First-principles data

Calculations on Al3 As1 P1 Sb1 (Cm) with DFT-PBEsol yield a mean distance from the Al site to its 4 nearest neighbours of 2.501 Å. Calculations on In3AlP2As2 (Cm) with DFT-PBE yield a mean distance from the Al site to its 4 nearest neighbours of 2.454 Å. Calculations on Al2 As1 Ga2 P3 (Pm) with DFT-PBEsol yield a mean distance from the Al site to its 4 nearest neighbours of 2.387 Å. With DFT-r2SCAN, we obtain for Al1 La3 O6 (Pm) a mean distance from the Al site to its 4 nearest neighbours of 1.904 Å. Calculations on Al2 As3 In4 Sb3 (C2) with DFT-r2SCAN yield a mean distance from the Al site to its 4 nearest neighbours of 2.579 Å. Calculations on aluminium sulphide (Al2S3) (Cc) with DFT-PBEsol yield a mean distance from the Al site to its 4 nearest neighbours of 2.270 Å. Calculations on Al2 Cu2 S3 Se1 (C2) with DFT-PBEsol yield a mean distance from the Al site to its 4 nearest neighbours of 2.305 Å. Calculations on AlGaAs2 (Cm) with DFT-PBEsol yield a mean distance from the Al site to its 4 nearest neighbours of 2.458 Å. With DFT-PBE, we obtain for Al2 As2 In2 P1 Sb1 (C2) a mean distance from the Al site to its 4 nearest neighbours of 2.516 Å. Calculations on InAlAsSb (Pm) with DFT-r2SCAN yield a mean distance from the Al site to its 4 nearest neighbours of 2.590 Å. Calculations on Al6 S1 Se5 (Cm) with PBE+D3(BJ) yield a mean distance from the Al site to its 4 nearest neighbours of 2.463 Å. With DFT-PBE, we obtain for Al2PAs (Cm) a mean distance from the Al site to its 4 nearest neighbours of 2.433 Å. Calculations on ordered In0.2Al0.8Sb (Cm) with DFT-r2SCAN yield a mean distance from the Al site to its 4 nearest neighbours of 2.683 Å. With DFT-PBEsol, we obtain for ordered AlSe0.25S0.75 (Pm) a mean distance from the Al site to its 4 nearest neighbours of 2.400 Å. With DFT-PBEsol, we obtain for Al1 B4 P5 (Cm) a mean distance from the Al site to its 4 nearest neighbours of 2.285 Å. With PBE+D3(BJ), we obtain for Al6 S3 Se2 Te1 (Cm) a mean distance from the Al site to its 4 nearest neighbours of 2.457 Å. Calculations on Al4 B1 Ga3 N8 (Pm) with DFT-PBE yield a mean distance from the Al site to its 4 nearest neighbours of 1.904 Å. Calculations on Al6 As1 Sb5 (Pm) with DFT-PBEsol yield a mean distance from the Al site to its 4 nearest neighbours of 2.638 Å. With DFT-PBEsol, we obtain for ordered AlP0.75As0.25 (Cm) a mean distance from the Al site to its 4 nearest neighbours of 2.390 Å. With DFT-PBEsol, we obtain for Al5 In2 P2 Sb5 (Cm) a mean distance from the Al site to its 4 nearest neighbours of 2.585 Å.